Computed values

Sb4SeTe5 [P-1], Bi substituting for Sb (next to 2 Se and 4 Te), 1 in 12 / GGA-PBE (remark: doubtful: it includes the strain energy of another functional's geometry) / substitution energy -0.30 eV